Simulation summary

## LiGaH4 (I41/a)
hybrid DFT (HSE06) results
calculated min. direct gap: 4.88 eV

## AlCa2Cl7 (#5)
DFT (r2SCAN) results
enthalpy of formation: -2.34 eV atom⁻¹

## MnNbBr6 (P-31m)
r2SCAN+U+rVV10 results
calculated min. direct gap: 0.39 eV

## HoNa5Te4 (#141)
DFT-PBE results
average volume per atom: 37.2 Å^3/atom